First-principles data

Ag2MnAlTe4 (No. 82) was studied in r²SCAN+rVV10, where its one-dimensional r.m.s. amplitude of vibration of silver atoms at 298 K equals 0.178 Å, its one-dimensional r.m.s. amplitude of vibration of manganese atoms at 298 K equals 0.150 Å, its one-dimensional r.m.s. amplitude of vibration of aluminum atoms at 298 K equals 0.144 Å and its one-dimensional r.m.s. amplitude of vibration of tellurium atoms at 298 K equals 0.146 Å. Within r²SCAN+U, NbVO4 (C2/m) is found to have a nearest-neighbour bond length d(Nb–O) of 1.80 Å and a nearest-neighbour bond length d(V–O) of 1.93 Å. LaY3S6 (No. 11) was studied in DFT (r2SCAN), where its specific heat at constant volume at 298 K equals 0.385 J/g·K. Within DFT (r2SCAN), Mn3Pt (No. 115) is found to have a mean linear expansion coefficient α at 1000 K of 13.3 ppm/K. Cu2MoSe4 (No. 111) (T/K = 300) was studied in r²SCAN+rVV10, where its 50% thermal conductivity accumulation frequency at 100 nm grain size equals 48 cm^-1 and its 90% thermal conductivity accumulation frequency at 100 nm grain size equals 100 cm^-1. Within DFT (r2SCAN), Pt2In3 (No. 164) is found to have a bulk resistivity at room temperature of 9 μΩ cm. Li2HfF6 (lithium hexafluorohafnate) (No. 162) was studied in DFT (r2SCAN), where its E above hull equals 0.0 meV per atom, its E_coh per atom equals 5.36 eV atom⁻¹, its density equals 5.21 g/cm3 and its spin-orbit-corrected formation energy per atom equals -3.710 eV atom⁻¹. Within HSE06+SOC, SnGeTe2 (No. 166) is found to have an a-axis Seebeck coefficient αa (undoped, T = 300 K) of 201 uV/K, an a-axis Seebeck coefficient αa (undoped, T = 600 K) of 144 uV/K, an a-axis Seebeck coefficient αa (undoped, T = 900 K) of 85 uV/K, a thermopower S (undoped, c direction, 300 K) of -121 uV/K, a thermopower S (undoped, c direction, 600 K) of -19 uV/K and a thermopower S (undoped, c direction, 900 K) of -10 uV/K. Within DFT (r2SCAN), Mg2AlCr3S8 (No. 166) is found to have a nearest-neighbour bond length d(Al–S) of 2.42 Å, a nearest-neighbour bond length d(Mg–S) of 2.42 Å and a nearest-neighbour bond length d(Cr–S) of 2.43 Å. SrPtWO6 (No. 149) was studied in DFT (r2SCAN), where its effective LO phonon energy ħω_LO equals 51 meV. CsAuSe3 (C2/c) was studied in DFT (r2SCAN), where its valence band edge slope dE_v/dT at room temperature with fixed lattice parameters equals 0.25 meV/K, its zero-point renormalization of the valence band maximum at fixed lattice parameters equals 29 meV and its phonon-induced shift of the valence band top at room temperature in a fixed cell equals 90 meV. N-type carriers in Zn2Pt3O8 (No. 12) was studied in HSE06+SOC, where its thermopower at 900 K for a doping level of 1e+18 cm⁻³ equals -752 uV/K, its thermopower at 900 K for a doping level of 1e+19 cm⁻³ equals -554 uV/K, its thermopower at 900 K for a doping level of 1e+20 cm⁻³ equals -356 uV/K and its thermopower at 900 K for a doping level of 1e+21 cm⁻³ equals -164 uV/K. Within r²SCAN+SOC, holes in Na6Be8O11 (P-1) is found to have a thermopower at 900 K for a doping level of 1e+18 cm⁻³ of 826 uV/K, a thermopower at 900 K for a doping level of 1e+19 cm⁻³ of 628 uV/K, a thermopower at 900 K for a doping level of 1e+20 cm⁻³ of 430 uV/K and a thermopower at 900 K for a doping level of 1e+21 cm⁻³ of 231 uV/K. Free holes in Y2Ge2O7 (yttrium digermanate) (No. 12) was studied in r²SCAN+SOC, where its thermopower at room temperature for a doping level of 1e+18 cm⁻³ equals 712 uV/K, its thermopower at room temperature for a doping level of 1e+19 cm⁻³ equals 514 uV/K, its thermopower at room temperature for a doping level of 1e+20 cm⁻³ equals 319 uV/K and its thermopower at room temperature for a doping level of 1e+21 cm⁻³ equals 147 uV/K. Within DFT (r2SCAN), HfZrO4 (hafnium zirconate) (No. 14) (T/K = 600) is found to have a 50% thermal conductivity accumulation frequency at 100 nm grain size of 104 cm^-1 and a 90% thermal conductivity accumulation frequency at 100 nm grain size of 297 cm^-1. Within DFT (r2SCAN), Sr2BiInO6 (No. 14) is found to have a one-dimensional r.m.s. amplitude of vibration of strontium atoms at 298 K of 0.086 Å, a one-dimensional r.m.s. amplitude of vibration of bismuth atoms at 298 K of 0.057 Å, a one-dimensional r.m.s. amplitude of vibration of indium atoms at 298 K of 0.063 Å and a one-dimensional r.m.s. amplitude of vibration of oxygen atoms at 298 K of 0.094 Å. antiperovskite La3AlN was studied in DFT (r2SCAN), where its plasma energy ħω_p equals 3.3 eV, its rms Fermi velocity √⟨v_F²⟩ equals 0.49 ×10⁶ m/s, its spin-summed Fermi-level DOS equals 0.45 per eV per atom, its λ equals 0.36, its λtr equals 0.38 and its phonon energy at which the cumulative transport electron-phonon coupling reaches half its total equals 12 meV. Within DFT (r2SCAN), NaYGeO4 (Pnma) (at 600 K) is found to have a grain-interior phonon thermal conductivity parallel to a at 100 nm grain size of 2.0 W/m·K, an intragrain lattice thermal conductivity along b for a grain size of 100 nm of 2.6 W/m·K and a phonon thermal conductivity in the c direction inside one 100 nm grain of 2.1 W/m·K. LaCrTeO6 (P-31c) was studied in r²SCAN+U, where its magnetization M equals 0.0 μ_B/atom. Within DFT (r2SCAN), ScGaO3 (P63cm) is found to have a maximum Pockels coefficient r_max of 1.41 pm/V, a largest product of the cubed refractive index and the Pockels coefficient of 11.8 pm/V and a largest n³r divided by the dielectric constant along the field of 0.76 pm/V. Free holes in BaSrF4 (No. 141) was studied in r²SCAN+SOC (remark: The holes are so heavy that they may hop rather than move in bands, which the calculation assumes), where its thermopower at 600 K for a doping level of 1e+18 cm⁻³ equals 875 uV/K, its thermopower at 600 K for a doping level of 1e+19 cm⁻³ equals 677 uV/K, its thermopower at 600 K for a doping level of 1e+20 cm⁻³ equals 479 uV/K and its thermopower at 600 K for a doping level of 1e+21 cm⁻³ equals 280 uV/K. Pt5AgP (P4/mmm) was studied in PBEsol+SOC, where its resistivity ρa at room temperature equals 25 μΩ cm and its c-axis resistivity at room temperature equals 33 μΩ cm. ZnMoO4 (zinc molybdenum oxide) (No. 13) was studied in DFT (r2SCAN), where its F_vib including zero-point energy at 50 K equals 70 meV per atom, its F_vib including zero-point energy at 100 K equals 69 meV per atom, its F_vib including zero-point energy at 200 K equals 60 meV per atom, its F_vib including zero-point energy at 298 K equals 44 meV per atom, its F_vib including zero-point energy at 600 K equals -41 meV per atom and its F_vib including zero-point energy at 1000 K equals -208 meV per atom. N-type carriers in Hg2Cd2ZnSe5 (No. 119) was studied in HSE06+SOC, where its largest ratio of power factor to scattering time at room temperature equals 1.0 ×10¹⁰ W/(m K² s), its largest ratio of power factor to scattering time at 600 K equals 2.8 ×10¹⁰ W/(m K² s) and its largest ratio of power factor to scattering time at 900 K equals 5.1 ×10¹⁰ W/(m K² s).